First-principles data

Compound; System; Method; Remark; Result
perovskite BaTiO3 supercell of 8 formula units with 2 Ba replaced by Na and 1 O removed; lowest-energy configuration found, zero stress, space group Pm, pseudocubic axes with a ≤ b ≤ c; PBEsol on r2SCAN+rVV10 geometries; not checked against measurements; "average Born effective charge of Ti along the a axis 6.83 e; mean Born effective charge Z*_bb of Ti 5.79 e; mean Z*_cc(Ti) 5.61 e; average Born effective charge of O along the a axis -3.17 e; mean Born effective charge Z*_bb of O -2.84 e; mean Z*_cc(O) -2.78 e"
anatase TiO2 co-doped with 1 In on Ti and 1 Cl on O sites per 16 formula units; lowest-energy config. found, stress = 0, SG Pm, ideal anatase axes a ≤ b; PBEsol on r2SCAN+rVV10 geometries; not checked against measurements; "average Born effective charge of Ti along the a axis 6.45 e; mean Born effective charge Z*_bb of Ti 6.04 e; mean Z*_cc(Ti) 5.60 e; average Born effective charge of In along the a axis 3.91 e; mean Born effective charge Z*_bb of In 3.93 e; mean Z*_cc(In) 3.80 e"
rutile TiO2 codoped with 1 Y_Ti and 1 P_Ti per 16 f.u.; space group P1, lowest-energy configuration sampled, fully relaxed at zero pressure, a ≤ b in the parent rutile frame; PBEsol on r2SCAN+rVV10 geometries; "not checked against measurements; the rutile cell can't hold a distortion that may lower it"; "average Born effective charge of Ti along the a axis 5.62 e; mean Born effective charge Z*_bb of Ti 5.71 e; mean Z*_cc(Ti) 7.05 e; average Born effective charge of Y along the a axis 4.16 e; mean Born effective charge Z*_bb of Y 4.16 e; mean Z*_cc(Y) 4.62 e"